When the gas-phase electron-impact dissociative ionization GeCl4(NH3) + e⁻ → Cl⁺ + GeCl3(NH3) + 2e⁻ is calculated with ωB97M-V//ωB97X-D3(BJ) (remark: not checked against measurements), the thermochemical threshold at 0 K is 16.36 eV.
We ran B2GP-PLYP-D3(BJ)//ωB97X-D3(BJ) on the gas-phase ion-pair formation e⁻ + CF2=CH → CF2⁺ + CH⁻ + e⁻ (parent molecule: 2,2-difluorovinyl radical) (remark: not checked against measurements) and found that its thermochemical threshold at 0 K is 14.99 eV.
We ran B2GP-PLYP-D3(BJ)//ωB97X-D3(BJ) on dissociative electron attachment to gas-phase BH2(NH2) yielding H⁻ and BH(NH2) (remark: not checked against measurements) and found that its thermochemical threshold at 0 K is 3.94 eV.
We ran r²SCAN-D4//ωB97X-D3(BJ) on dissociative electron ionisation of isolated MoH2F4 to MoHF4⁺ + H + 2e⁻ (cation rearranged) (remark: not checked against measurements; lacks the spin-orbit correction) and found that its thermochemical threshold at 0 K is 11.30 eV.